First-principles data

Br₆CaNa₂Sn [R3] by r²SCAN+SOC → enthalpy of formation -1.7 eV per atom
Br₂Cl₄Cs₂Se [I4/mmm] by WC → enthalpy of formation -1.4 eV per atom
LaTi₂Zn₄ [I4/mmm] by HSE06 hybrid DFT (remark: doubtful: it includes the strain energy of another functional's geometry) → enthalpy of formation -0.3 eV per atom
Nb₄Si₄TaTi₃ [C2/m] by r2SCAN meta-GGA → enthalpy of formation -0.6 eV per atom
Ge₂P₆SiZn₃ [C2] by vdW-DF3-opt2 → enthalpy of formation -0.2 eV per atom
NbSiZr [Ima2] by HSE06 hybrid DFT (remark: doubtful: it includes the strain energy of another functional's geometry) → enthalpy of formation -0.8 eV per atom
BaInLiPd [R3m] by DFT (PBEsol) → enthalpy of formation -0.4 eV per atom
CuNZr₃ [Pmmm] by HSE06 hybrid DFT → enthalpy of formation -0.7 eV per atom